Simulation summary

1. Sr₇CuBi₂ (110) surface (Cmc2₁, No. 36): PET-MAD E_ads(N₂, molecular) (MLIP energies and geometries) -2.12 eV
2. PbSm₂ZrO₇ (Pmm2, No. 25): r2SCAN meta-GGA (remark: 4f levels left out) theoretical E_g 1.88 eV